We ran LDA on the (110) tetragonal rhodium(IV) oxide surface (No. 136) (12.7 Å thick) and found that its theoretical band gap is 0.00 eV.